Simulation summary

| formula | space group | functional | result |
|---|---|---|---|
| Zr2CaBaO6 | P4/mmm, tetragonal | MACE-MPA-0+D3(BJ) (machine-learned potential) | volume 14.7 Å^3/atom |
| TaPb2YO6 | P4/mmm, tetragonal | DFT (PBE) | unit-cell edge length a 4.219 angstrom; cell parameter along the c axis 8.434 angstrom; mass density 8.629 g/cm^3; mean distance to the closest neighbouring atom 2.205 angstrom; shortest Ta–neighbor distance in the first coordination shell 1.944 angstrom; longest Ta bond length in the first coordination shell 2.110 angstrom |
| HfSi7C8 | P3m1 | DFT-LDA | formation energy -0.18 eV atom⁻¹ |
| Hg2PCl | R3m, rhombohedral | revPBE+D3(BJ) | formation energy -0.06 eV atom⁻¹ |